DFT results

crystal, space group, system, functional, remark, result
fcc Ca, Fm-3m, "(110) surface, ending in half a plane of Ca over Ca", r²SCAN, -, vertical relaxation of surface calcium (negative towards the centre of the slab) -0.14 Å
MnSe2O5, "C2/c, monoclinic", "(110)-oriented surface, top layer Se, then O, from the bulk band edges", HSE, -, ionization potential 5.85 eV
GeTe2, I-42d, "(001) surface, ending in 2 Te over Ge, from the bulk band edges", r2SCAN+rVV10, -, EA 4.74 eV
SnAs2Se4, "R-3m, rhombohedral", -, HSE, -, calculated bandgap in the monolayer limit 0.68 eV
Eu2PdH4, "Pnma, orthorhombic", "(001)-oriented surface, top layer EuPdH, then H, from the bulk band edges", HSE, -, EA 1.66 eV
roterbärite (BiCuPdSe3), -, "Sn_Bi, in the growth that favours it most", r2SCAN with HSE06 band edges, -, defect formation energy E^f for a mid-gap Fermi level 0.52 eV
TeSeO4, "Cc, monoclinic", "(150)-oriented surface, top layer Se, then O, from the bulk band edges", r²SCAN, -, EA 3.49 eV
C40 VSi2, P6422, dilute P solute, r²SCAN, it replaces Si, ΔH_sol at saturation 0.34 eV; ΔV -1.2 Å³ per solute atom
Cr0.367Ge0.633Te, "R3m, rhombohedral", randomly substituted solid solution, r2SCAN+rVV10, -, average sphere-integrated spin moment magnitude per Ge atom 0.06 μB; average sphere-integrated spin moment magnitude per Cr atom 3.80 μB; average sphere-integrated spin moment magnitude per Te atom 0.10 μB
WNiP2, P63/mmc, "neutral W vacancy, W-rich", r²SCAN, -, E_f 2.79 eV
K5AuP2, "P63/mmc, hexagonal", "(10-10)-oriented surface, top layer half a plane of K, then K3AuP2, from the bulk band edges", r2SCAN+rVV10, -, ionization potential 1.83 eV
3R-WSe2, "R3m, rhombohedral", Se_W, r2SCAN+rVV10 with HSE06 band edges, -, trap level E_t − E_v (+/0) 0.03 eV; trap depth E_c − E_t (+/0) 1.51 eV; trap level E_t − E_v (0/-) 0.75 eV; trap depth E_c − E_t (0/-) 0.80 eV; trap level E_t − E_v (-/2-) 1.26 eV; trap depth E_c − E_t (-/2-) 0.29 eV
Cr6C2N, "P-31m, trigonal", "(10-10)-oriented surface, top layer half a plane of Cr2N, then Cr2C", r²SCAN, -, mean in-plane tensile surface stress 0.7 N/m
KCuZrS3, "Cmcm, orthorhombic", Zr-site vanadium, HSE, -, trap level E_t − E_v (0/-) 0.17 eV; trap depth E_c − E_t (0/-) 1.32 eV; trap level E_t − E_v (-/2-) 1.12 eV; trap depth E_c − E_t (-/2-) 0.37 eV
Be4Te3Se, P-4m2, "Se vacancy, in the growth that favours it most", r2SCAN with HSE06 band edges, -, formation energy at the VBM for charge state -4 13.68 eV
MnS2, "R-3m, rhombohedral", -, r2SCAN+rVV10, -, magnetization M 0.00 μB per atom
BN, "F-43m, cubic", S_N–V_B pair, HSE, S_N–v_B(0) has rearranged away from the named sites, trap level E_t − E_v (+/0) 0.77 eV; trap depth E_c − E_t (+/0) 5.03 eV; trap level E_t − E_v (0/-) 2.56 eV; trap depth E_c − E_t (0/-) 3.23 eV
CePt2B, "P6222, hexagonal", "(10-10)-oriented surface, top layer 2 Pt, then CeB and, on the other side, top layer Pt, then Ce2B2", r²SCAN, -, average surface energy 1.58 J m⁻²; average isotropic surface stress (positive = tensile) 1.0 N/m
monoclinic ZrO2, "P21/c, monoclinic", Sr_Zr, HSE, the host may rearrange around Sr_Zr(+2); shallow levels aren't counted, highest thermodynamically stable charge state 2 e
zinc-blende GaSb, F-43m, vacancy of Sb next to interstitial H, HSE, v_Sb–H_i can rearrange into a lower defect, trap level E_t − E_v (2+/0) 0.24 eV; trap depth E_c − E_t (2+/0) 0.52 eV
U2Co2Al, "P4/mbm, tetragonal", "(201)-oriented surface, top layer Co, then U", r²SCAN, -, E_surf 1.40 J m⁻²
sapphire (Al2O3), -, C_Al–F_O pair, r²SCAN, C_Al–F_O can rearrange into a lower defect, trap level E_t − E_v (3+/2+) -0.37 eV; trap level E_t − E_v (2+/+) 3.44 eV; trap level E_t − E_v (+/0) 3.97 eV
BaPtSi, P213, "(100) surface, ending in Si over Ba", r²SCAN, -, work function φ 2.94 eV
dzharkenite (FeSe2), -, "(110)-oriented surface, top layer half a plane of Se, then FeSe and Se", r²SCAN, -, mean in-plane tensile surface stress 0.3 N/m